DFT results

At the SCAN0 level, HfSnS4 in P3m1 ([1-100] axis strained uniaxially by +1.5%) shows a calculated band gap of 2.86 eV.
According to HISS, Rb4AuI2Cl in P2/m has a calculated band gap of 3.97 eV.
At the BEEF-vdW level, ScNb2Al in P4/mmm shows a calculated band gap of 0.00 eV.
According to HSE06+D3(BJ), Ga5Al3TeSe7 in P3m1 (-2.25% isotropic strain within the (0001) plane) has a calculated band gap of 0.60 eV.
At the optB88-vdW+U+SOC level, VFeF6 in R-3 shows a calculated band gap of 1.19 eV.
According to HSE06, chalcopyrite BeGeAs2 has a calculated band gap of 1.33 eV.
At the HSEsol level, WPd2 in Immm (+3% biaxial strain in (001), no Poisson relaxation) shows a calculated band gap of 0.00 eV.
At the r2SCAN+D3(BJ)-ATM level, HgZnSn2Sb4 in I-4 (strained +3% in shear between [110] and [001]) shows a calculated band gap of 0.00 eV.